| Formula | System | Functional | Remark | Result |
|---|---|---|---|---|
| amorphous In-Zn oxide (In:Zn = 1:2) | Zn atom (bonded to 5 O; to 4 O without the defect; 2.80 Å from the defect) at an O vacancy (charge +2; the missing O was bonded to 2 In and 2 Zn; nearest metals In at 2.4 Å, In at 2.4 Å, Zn at 2.5 Å, Zn at 2.5 Å and Zn at 2.8 Å) | r2SCAN | such values missed their lab check; a learned potential made the glass; includes a lasting rearrangement of the glass | quadrupole coupling C_Q of ⁶⁷Zn -19.2 MHz; field-gradient asymmetry η 0.25 |
| amorphous InGaZnO_x (In/Ga/Zn molar ratio 2/1/3) | Zn atom (neighbours O at 1.96, 1.97 and 1.98 Å; H at 1.64 Å; nearest metal Zn at 2.73 Å; 1.64 Å from the defect) at an O vacancy holding two H (charge 0; as two H on metals; the missing O was bonded to 1 Ga and 3 Zn; nearest metals Zn at 1.9 Å, Zn at 2.0 Å, Zn at 2.5 Å, Ga at 3.2 Å and Zn at 3.3 Å) | HSE06 on r2SCAN geometries | such values missed their lab check; a learned potential made the glass | quadrupole coupling C_Q of ⁶⁷Zn -11.1 MHz; field-gradient asymmetry η 0.66 |
| a-InGaZnO4 | Zn atom (with a share of the trapped electrons; neighbours O at 2.08, 2.08, 2.08 and 2.30 Å; nearest metal Zn at 2.53 Å; 1.79 Å from the defect) at an O vacancy with one H 3.5 Å away (charge -1; as H on metal; the missing O was bonded to 3 In and 1 Zn; the metals nearest to the vacant site are Zn at 1.5 Å, Zn at 1.7 Å, Zn at 1.8 Å, Zn at 2.4 Å and Zn at 3.2 Å) | r2SCAN | such values missed their lab check; a learned potential made the glass; metals trap two of the electrons, and in HSE06 such forms are almost never as stable as charge +1; includes a lasting rearrangement of the glass | quadrupole coupling C_Q of ⁶⁷Zn 13.7 MHz; field-gradient asymmetry η 0.32 |
| gallium zinc oxide (amorphous, 1 Ga per 5 Zn) | Zn atom (bonded to 4 O at 1.94 to 2.03 Å) (the higher in coupling of 2 such), no defects, quench #5 | HSE06 on r2SCAN geometries | such values missed their lab check; a learned potential made the glass | quadrupole coupling C_Q of ⁶⁷Zn 24.2 MHz |
| indium zinc oxide (amorphous, 1 In per 3 Zn) | Zn atom (bonded to 4 O and 1 H; to 4 O without the defect; 1.73 Å from the defect) at two interstitial H from a split H2 (charge 0; as one H on metal and a hydroxyl; the metals nearest to either H are Zn at 1.6 Å, Zn at 1.7 Å, Zn at 2.5 Å, Zn at 2.5 Å and In at 2.7 Å) | HSE06 on r2SCAN geometries | such values missed their lab check; a learned potential made the glass; includes a lasting rearrangement of the glass | quadrupole coupling C_Q of ⁶⁷Zn -20.8 MHz |
| amorphous InGaZnO_x (In/Ga/Zn molar ratio 1/3/6) | Zn atom (bonded to 4 O; 3.98 Å from the defect) at an O vacancy (charge 0; the missing O was bonded to 1 Ga and 3 Zn; nearest metals Ga at 1.4 Å, Zn at 1.7 Å, Zn at 1.8 Å, Zn at 2.5 Å and Zn at 3.5 Å) | HSE06 on r2SCAN geometries | such values missed their lab check; a learned potential made the glass | quadrupole coupling C_Q of ⁶⁷Zn 13.7 MHz |
| indium zinc oxide (amorphous, 1 In per 1 Zn) | Zn atom (neighbours O at 1.99, 2.01 and 2.03 Å; H at 1.66 Å; nearest metal Zn at 2.77 Å; 1.66 Å from the defect) at an O vacancy with one H 4.1 Å away (charge -1; as H on metal; the missing O was bonded to 2 In and 2 Zn; the metals nearest to the vacant site are Zn at 1.6 Å, In at 1.8 Å, In at 2.5 Å, In at 3.1 Å and Zn at 3.3 Å) | LAK on r2SCAN geometries | such values missed their lab check; a learned potential made the glass; metals trap two of the electrons, and in HSE06 such forms are almost never as stable as charge +1 | quadrupole coupling C_Q of ⁶⁷Zn 20.7 MHz; field-gradient asymmetry η 0.77 |
| amorphous InGaZnO_x (In/Ga/Zn molar ratio 3/2/1) | Zn atom (bonded to 4 O; 3.80 Å from the defect) at an O vacancy (charge 0; the missing O was bonded to 1 In, 1 Ga and 1 Zn; nearest metals Zn at 1.5 Å, Ga at 1.7 Å, In at 2.5 Å, In at 3.1 Å and Ga at 3.4 Å) | HSE06 on r2SCAN geometries | such values missed their lab check; a learned potential made the glass | quadrupole coupling C_Q of ⁶⁷Zn 19.4 MHz |
| amorphous InGaZnO_x (In/Ga/Zn molar ratio 5/1/6) | Zn atom (bonded to 4 O; 2.69 Å from the defect) at interstitial H (charge +1; as a hydroxyl; nearest metals In at 2.6 Å, In at 2.6 Å, Zn at 2.7 Å, Zn at 2.7 Å and In at 3.0 Å) | HSE06 on r2SCAN geometries | such values missed their lab check; a learned potential made the glass; the sign means little, as η is near 1 | quadrupole coupling C_Q of ⁶⁷Zn -13.1 MHz |
| amorphous InGaZnO_x (In/Ga/Zn molar ratio 1/1/2) | Zn atom (bonded to 5 O; 3.73 Å from the defect) at an O vacancy holding one H (charge -1; as H on metal; the missing O was bonded to 2 In and 2 Zn; nearest metals Zn at 1.7 Å, Zn at 2.0 Å, In at 2.1 Å, In at 2.1 Å and In at 3.1 Å) | r2SCAN | such values missed their lab check; a learned potential made the glass; it may ionize in a larger cell; metals trap two of the electrons, and in HSE06 such forms are almost never as stable as charge +1 | quadrupole coupling C_Q of ⁶⁷Zn 17.0 MHz; field-gradient asymmetry η 0.12 |
| gallium zinc oxide (amorphous, 5 Ga per 1 Zn) | Zn atom (bonded to 4 O and 1 H; to 4 O without the defect; 2.15 Å from the defect) at an O vacancy with one H 3.9 Å away (charge -1; as H on metal; the missing O was bonded to 2 Ga and 2 Zn; the metals nearest to the vacant site are Ga at 1.4 Å, Ga at 1.7 Å, Ga at 2.1 Å, Ga at 3.0 Å and Ga at 3.6 Å) | LAK on r2SCAN geometries | such values missed their lab check; a learned potential made the glass; metals trap two of the electrons | quadrupole coupling C_Q of ⁶⁷Zn 26.5 MHz |
| amorphous In-Zn oxide (In:Zn = 1:5) | Zn atom (bonded to 4 O; to 5 O without the defect; 3.47 Å from the defect) at an O vacancy holding two H (charge 0; as two H on metals; the missing O was bonded to 4 Zn; nearest metals Zn at 1.9 Å, Zn at 1.9 Å, Zn at 2.3 Å, Zn at 2.4 Å and Zn at 3.1 Å) | HSE06 on r2SCAN geometries | such values missed their lab check; a learned potential made the glass | quadrupole coupling C_Q of ⁶⁷Zn 33.3 MHz |
| indium zinc oxide (amorphous, 5 In per 1 Zn) | Zn atom (bonded to 4 O at 1.89 to 2.12 Å), no defects, quench #5 | HSE06 on r2SCAN geometries | such values missed their lab check; a learned potential made the glass; the sign means little, as η is near 1 | quadrupole coupling C_Q of ⁶⁷Zn -15.5 MHz |
| gallium zinc oxide (amorphous, 1 Ga per 1 Zn) | Zn atom (bonded to 4 O; 3.62 Å from the defect) at an O vacancy (charge 0; the missing O was bonded to 2 Ga and 2 Zn; nearest metals Ga at 1.2 Å, Ga at 1.6 Å, Zn at 2.4 Å, Zn at 2.4 Å and Zn at 3.4 Å) | LAK on r2SCAN geometries | such values missed their lab check; a learned potential made the glass; the sign means little, as η is near 1 | quadrupole coupling C_Q of ⁶⁷Zn 12.5 MHz |
| amorphous InGaZnO_x (In/Ga/Zn molar ratio 3/1/2) | Zn atom (bonded to 4 O; 3.99 Å from the defect) at interstitial H (charge -1; as a hydroxyl; nearest metals Zn at 2.4 Å, Zn at 2.5 Å, Ga at 2.9 Å, Ga at 3.2 Å and In at 3.3 Å) | HSE06 on r2SCAN geometries | such values missed their lab check; a learned potential made the glass; it may ionize in a larger cell; metals trap two of the electrons, and in HSE06 such forms are almost never as stable as charge +1; includes a lasting rearrangement of the glass; the sign means little, as η is near 1 | quadrupole coupling C_Q of ⁶⁷Zn -19.2 MHz |
| gallium zinc oxide (amorphous, 1 Ga per 2 Zn) | Zn atom (bonded to 4 O; 2.29 Å from the defect) at interstitial H (charge -1; as H on metal; nearest metals Zn at 1.6 Å, Zn at 1.7 Å, Zn at 2.3 Å, Zn at 2.5 Å and Ga at 2.9 Å) | LAK on r2SCAN geometries | such values missed their lab check; a learned potential made the glass; usually not the lowest form at this charge | quadrupole coupling C_Q of ⁶⁷Zn 11.2 MHz |